First-principles data

wurtzite GaN co-doped with Mg on 2.08% of cation sites and O on 2.08% of anion sites, 0 GPa, Ga₄₇MgN₄₇O quasirandom supercell, single configuration, one polar domain by DFT-r2SCAN (remark: not checked against measurements) => elastic constant C11 355 GPa, elastic constant C12 131 GPa, elastic constant C13 95 GPa, elastic constant C33 390 GPa, elastic constant C44 96 GPa
HfO₂:Cr (Pca2₁, 12.5% cation-site substitution, 3.12% of O sites vacant for charge balance), zero external stress, one Hf₂₈Cr₄O₆₂ SQS supercell, one domain, index 1 for the long axis and 3 for the polar axis, pointing along P relative to fluorite by DFT (LDA) (remark: not checked against measurements) => elastic constant C11 383 GPa, elastic constant C22 384 GPa, elastic constant C33 392 GPa, elastic constant C23 142 GPa, elastic constant C13 131 GPa, elastic constant C12 161 GPa
Gd-substituted wurtzite AlN (16.7% cation-site substitution), (0001) film, 0% epitaxial strain, one Al₄₀Gd₈N₄₈ SQS supercell, single-domain state by DFT-PBEsol (remark: not checked against measurements) => elastic constant C11 293 GPa, elastic constant C12 132 GPa, elastic constant C13 114 GPa, elastic constant C33 276 GPa, elastic constant C44 85 GPa
Ti-doped polar orthorhombic ZrO₂ (Pca2₁) with Ti on 6.25% of cation sites, Zr₃₀Ti₂O₆₄ SQS (one configuration), (001) film, in-plane strain -2% biaxial, single domain, long axis labelled 1, polarization axis labelled 3 with its sense taken from the fluorite parent by DFT (LDA) (remark: not checked against measurements) => elastic constant C11 458 GPa, elastic constant C22 396 GPa, elastic constant C33 406 GPa, elastic constant C23 151 GPa, elastic constant C13 148 GPa, elastic constant C12 209 GPa
Ca-substituted wurtzite ZnO (16.7% cation-site substitution), 0 GPa, Zn₄₀Ca₈O₄₈ quasirandom supercell, single configuration, one polar domain by DFT-HSE06 (remark: not checked against measurements) => elastic constant C11 187 GPa, elastic constant C12 111 GPa, elastic constant C13 100 GPa, elastic constant C33 162 GPa, elastic constant C44 40 GPa
Er-substituted wurtzite GaN (4.17% cation-site substitution), 0 GPa, Ga₄₆Er₂N₄₈ quasirandom supercell, single configuration, one polar domain by DFT-r2SCAN (remark: not checked against measurements) => elastic constant C11 341 GPa, elastic constant C12 131 GPa, elastic constant C13 101 GPa, elastic constant C33 366 GPa, elastic constant C44 91 GPa
Sc-substituted wurtzite GaN (25% cation-site substitution), (0001) film, -2% epitaxial strain, one Ga₃₆Sc₁₂N₄₈ SQS supercell, single-domain state by DFT-PBEsol (remark: not checked against measurements) => elastic constant C11 305 GPa, elastic constant C12 153 GPa, elastic constant C13 124 GPa, elastic constant C33 301 GPa, elastic constant C44 67 GPa
AlN (wurtzite), Li content 16.7% and Ta content 16.7% of cation sites, 0 GPa, Al₃₂Li₈Ta₈N₄₈ quasirandom supercell, single configuration, one polar domain by DFT-PBEsol (remark: not checked against measurements) => elastic constant C11 266 GPa, elastic constant C12 134 GPa, elastic constant C13 118 GPa, elastic constant C33 119 GPa, elastic constant C44 99 GPa
AlN (wurtzite), Mg content 8.33% and V content 4.17% of cation sites, 0 GPa, Al₄₂Mg₄V₂N₄₈ quasirandom supercell, single configuration, one polar domain by DFT (LDA) (remark: not checked against measurements) => elastic constant C11 365 GPa, elastic constant C12 140 GPa, elastic constant C13 116 GPa, elastic constant C33 323 GPa, elastic constant C44 107 GPa
wurtzite AlN with hafnium substituted on 12.5% of cation sites and a compensating cation-vacancy concentration of 4.17% of cation sites, 0 GPa, Al₄₀Hf₆N₄₈ quasirandom supercell, single configuration, one polar domain by DFT (LDA) (remark: not checked against measurements) => elastic constant C11 331 GPa, elastic constant C12 145 GPa, elastic constant C13 119 GPa, elastic constant C33 246 GPa, elastic constant C44 103 GPa
polar orthorhombic (Pca21) Hf₀.₅Zr₀.₅O₂, Hf₁₆Zr₁₆O₆₄ SQS (one configuration), (011) film, in-plane strain -2% biaxial, single domain, long axis labelled 1, polarization axis labelled 3 with its sense taken from the fluorite parent by DFT (LDA) (remark: not checked against measurements) => elastic constant C11 463 GPa, elastic constant C22 439 GPa, elastic constant C33 401 GPa, elastic constant C23 153 GPa, elastic constant C13 155 GPa, elastic constant C12 200 GPa
polar orthorhombic (Pca21) Hf0.5Zr0.5O2 with Nb on 6.25% of the cation sites and N on 3.12% of the anion sites, stress-free, one quasi-random Hf15Zr15Nb2O62N2 cell, single domain, axis 1 the long one and 3 along the polarization as counted from fluorite by DFT (LDA) (remark: not checked against measurements) => elastic constant C11 411 GPa, elastic constant C22 407 GPa, elastic constant C33 395 GPa, elastic constant C23 139 GPa, elastic constant C13 130 GPa, elastic constant C12 165 GPa
HfO₂:Sc (Pca2₁, 6.25% cation-site substitution, 1.56% of O sites vacant for charge balance), Hf₃₀Sc₂O₆₃ SQS (one configuration), (111) film, in-plane strain +3% biaxial, single domain, long axis labelled 1, polarization axis labelled 3 with its sense taken from the fluorite parent by DFT (LDA) (remark: not checked against measurements) => elastic constant C11 303 GPa, elastic constant C22 380 GPa, elastic constant C33 386 GPa, elastic constant C23 115 GPa, elastic constant C13 83 GPa, elastic constant C12 107 GPa
Mo-doped polar orthorhombic (Pca2_1) ZrO₂ with Mo on 12.5% of the cation sites and compensating vacancies on 6.25% of the cation sites, zero external stress, one Zr₂₆Mo₄O₆₄ SQS supercell, one domain, index 1 for the long axis and 3 for the polar axis, pointing along P relative to fluorite by DFT-r2SCAN (remark: not checked against measurements) => elastic constant C11 211 GPa, elastic constant C22 301 GPa, elastic constant C33 315 GPa, elastic constant C23 108 GPa, elastic constant C13 67 GPa, elastic constant C12 92 GPa
HfO₂:Mg (Pca2₁, 6.25% cation-site substitution, 3.12% of O sites vacant for charge balance), Hf₃₀Mg₂O₆₂ SQS (one configuration), (111) film, in-plane strain +2% biaxial, single domain, long axis labelled 1, polarization axis labelled 3 with its sense taken from the fluorite parent by DFT-PBEsol (remark: not checked against measurements) => elastic constant C11 284 GPa, elastic constant C22 356 GPa, elastic constant C33 367 GPa, elastic constant C23 114 GPa, elastic constant C13 83 GPa, elastic constant C12 105 GPa
ZrO₂:Ba (Pca2₁, 6.25% cation-site substitution, 3.12% of O sites vacant for charge balance), Zr₃₀Ba₂O₆₂ SQS (one configuration), (001) film, in-plane strain -2% biaxial, single domain, long axis labelled 1, polarization axis labelled 3 with its sense taken from the fluorite parent by DFT-PBEsol (remark: not checked against measurements) => elastic constant C11 376 GPa, elastic constant C22 303 GPa, elastic constant C33 335 GPa, elastic constant C23 117 GPa, elastic constant C13 121 GPa, elastic constant C12 162 GPa
La-substituted wurtzite Al₀.₆₇Sc₀.₃₃N (8.33% cation-site substitution), (0001) film, +2% epitaxial strain, one Al₂₈Sc₁₆La₄N₄₈ SQS supercell, single-domain state by r2SCAN+rVV10 (remark: not checked against measurements) => elastic constant C11 240 GPa, elastic constant C12 127 GPa, elastic constant C13 122 GPa, elastic constant C33 179 GPa, elastic constant C44 92 GPa
AlN (wurtzite), Mg content 25% and Ta content 12.5% of cation sites, (0001) film, -3% epitaxial strain, one Al₃₀Mg₁₂Ta₆N₄₈ SQS supercell, single-domain state by r2SCAN+rVV10 (remark: not checked against measurements) => elastic constant C11 343 GPa, elastic constant C12 160 GPa, elastic constant C13 115 GPa, elastic constant C33 313 GPa, elastic constant C44 77 GPa
AlN (wurtzite), Mg content 8.33% and Ti content 8.33% of cation sites, (0001) film, +2% epitaxial strain, one Al₄₀Mg₄Ti₄N₄₈ SQS supercell, single-domain state by DFT (LDA) (remark: not checked against measurements) => elastic constant C11 330 GPa, elastic constant C12 124 GPa, elastic constant C13 120 GPa, elastic constant C33 232 GPa, elastic constant C44 116 GPa
wurtzite AlN with Mg on 25% of the cation sites and Hf on 25% of the cation sites, with the dopants confined to every second basal plane, stress-free, Al24Mg12Hf12N48 cell, single domain by DFT (LDA) (remark: not checked against measurements) => elastic constant C11 273 GPa, elastic constant C12 126 GPa, elastic constant C13 125 GPa, elastic constant C33 182 GPa, elastic constant C44 76 GPa
Hf₀.₅Zr₀.₅O₂:Gd (Pca2₁, 12.5% cation-site substitution, 3.12% of O sites vacant for charge balance), Hf₁₄Zr₁₄Gd₄O₆₂ SQS (one configuration), (001) film, in-plane strain 0% biaxial, single domain, long axis labelled 1, polarization axis labelled 3 with its sense taken from the fluorite parent by r2SCAN+rVV10 (remark: not checked against measurements) => elastic constant C11 333 GPa, elastic constant C22 374 GPa, elastic constant C33 377 GPa, elastic constant C23 132 GPa, elastic constant C13 117 GPa, elastic constant C12 145 GPa
polar orthorhombic (Pca21) Hf0.5Zr0.5O2 with Y on 6.25% of the cation sites, Gd on 6.25% of the cation sites and compensating vacancies on 3.12% of the O sites, stress-free, one quasi-random Hf14Zr14Y2Gd2O62 cell, single domain, axis 1 the long one and 3 along the polarization as counted from fluorite by DFT-r2SCAN (remark: not checked against measurements) => elastic constant C11 321 GPa, elastic constant C22 372 GPa, elastic constant C33 377 GPa, elastic constant C23 129 GPa, elastic constant C13 108 GPa, elastic constant C12 137 GPa
Ga-substituted wurtzite Al₀.₇₅Sc₀.₂₅N (25% cation-site substitution), 0 GPa, Al₂₄Sc₁₂Ga₁₂N₄₈ quasirandom supercell, single configuration, one polar domain by DFT-HSE06 (remark: not checked against measurements) => elastic constant C11 324 GPa, elastic constant C12 144 GPa, elastic constant C13 125 GPa, elastic constant C33 263 GPa, elastic constant C44 99 GPa
Er-substituted wurtzite GaN (8.33% cation-site substitution), 0 GPa, Ga₄₄Er₄N₄₈ quasirandom supercell, single configuration, one polar domain by DFT-PBEsol (remark: not checked against measurements) => elastic constant C11 307 GPa, elastic constant C12 128 GPa, elastic constant C13 104 GPa, elastic constant C33 317 GPa, elastic constant C44 82 GPa
ZrO₂:La (Pca2₁, 6.25% cation-site substitution, 1.56% of O sites vacant for charge balance), Zr₃₀La₂O₆₃ SQS (one configuration), (001) film, in-plane strain +1% biaxial, single domain, long axis labelled 1, polarization axis labelled 3 with its sense taken from the fluorite parent by DFT-PBEsol (remark: not checked against measurements) => elastic constant C11 286 GPa, elastic constant C22 335 GPa, elastic constant C33 328 GPa, elastic constant C23 111 GPa, elastic constant C13 91 GPa, elastic constant C12 105 GPa
HfO₂:Gd (Pca2₁, 12.5% cation-site substitution, 3.12% of O sites vacant for charge balance), Hf₂₈Gd₄O₆₂ SQS (one configuration), (001) film, in-plane strain -2% biaxial, single domain, long axis labelled 1, polarization axis labelled 3 with its sense taken from the fluorite parent by DFT-r2SCAN (remark: not checked against measurements) => elastic constant C11 386 GPa, elastic constant C22 393 GPa, elastic constant C33 416 GPa, elastic constant C23 151 GPa, elastic constant C13 134 GPa, elastic constant C12 185 GPa
polar orthorhombic (Pca21) ZrO2 with Mg on 9.38% of the cation sites and compensating vacancies on 4.69% of the O sites, stress-free, one quasi-random Zr29Mg3O61 cell, single domain, axis 1 the long one and 3 along the polarization as counted from fluorite by DFT (LDA) (remark: not checked against measurements; a more distorted form of the stress-free polar phase is lower) => elastic constant C11 292 GPa, elastic constant C22 378 GPa, elastic constant C33 356 GPa, elastic constant C23 128 GPa, elastic constant C13 92 GPa, elastic constant C12 135 GPa
ZrO₂:Mg (Pca2₁, 3.12% cation-site substitution, 1.56% of O sites vacant for charge balance), Zr₃₁MgO₆₃ SQS (one configuration), (001) film, in-plane strain +1% biaxial, single domain, long axis labelled 1, polarization axis labelled 3 with its sense taken from the fluorite parent by r2SCAN+rVV10 (remark: not checked against measurements) => elastic constant C11 307 GPa, elastic constant C22 364 GPa, elastic constant C33 358 GPa, elastic constant C23 114 GPa, elastic constant C13 89 GPa, elastic constant C12 107 GPa
AlN (wurtzite), Mg content 16.7% and Ge content 16.7% of cation sites, 0 GPa, Al₃₂Mg₈Ge₈N₄₈ quasirandom supercell, single configuration, one polar domain by DFT (LDA) (remark: not checked against measurements) => elastic constant C11 351 GPa, elastic constant C12 132 GPa, elastic constant C13 104 GPa, elastic constant C33 334 GPa, elastic constant C44 101 GPa
Pca2_1 HfO₂:Y with 6.25% Y on the cation sublattice and 1.56% compensating plus 3.12% uncompensated V_O on the O sublattice, zero external stress, one Hf₃₀Y₂O₆₁ SQS supercell, one domain, index 1 for the long axis and 3 for the polar axis, pointing along P relative to fluorite by DFT-PBEsol (remark: not checked against measurements; an electronic state is unsure) => elastic constant C11 361 GPa, elastic constant C22 363 GPa, elastic constant C33 348 GPa, elastic constant C23 123 GPa, elastic constant C13 116 GPa, elastic constant C12 149 GPa
In-substituted wurtzite GaN (8.33% cation-site substitution), (0001) film, 0% epitaxial strain, one Ga₄₄In₄N₄₈ SQS supercell, single-domain state by DFT-r2SCAN (remark: not checked against measurements) => elastic constant C11 344 GPa, elastic constant C12 130 GPa, elastic constant C13 95 GPa, elastic constant C33 377 GPa, elastic constant C44 92 GPa
wurtzite GaN with Sr on 4.17% of the cation sites and Hf on 4.17% of the cation sites, stress-free, one quasi-random Ga44Sr2Hf2N48 cell, single domain by r2SCAN+rVV10 (remark: not checked against measurements) => elastic constant C11 322 GPa, elastic constant C12 135 GPa, elastic constant C13 106 GPa, elastic constant C33 339 GPa, elastic constant C44 85 GPa